Al1 La2 O6 Sc1 (I4/m), +3% biaxial strain parallel to (001) / GGA-PBE / electron band mass 0.77 m_e
Ga3PAs2 (I-4m2) / HSE / calculated band gap 1.8 eV
S4 Sn1 V1, nanosheet, both in-plane lattice constants changed by +0.75% / GGA-PBEsol / vacuum work function 6.0 eV
In2AlSb2As (P3m1), +1.2% biaxial strain in the (0001) plane / GGA-PBEsol (remark: without LO-TO splitting) / highest optical phonon frequency at Γ 340 cm-1
Ge3 Si5 (Cmm2), -1.6% [010] uniaxial strain / GGA-PBEsol / lowest optical-branch frequency at the BZ center (negative for an imaginary mode) 81.47 cm-1
zinc indium telluride (I-4), +0.8% biaxial strain parallel to (001) / GGA-PBE / cell volume per atom 35 Å3/atom
Co1 Si1 V1 (F-43m) / WC / electron band mass 0.34 m_e
Mo3 Te8 W1 (Imm2) / DFT-LDA (remark: doubtful: it includes the strain energy of another functional's geometry) / ΔH$_f$ -0.2 eV/atom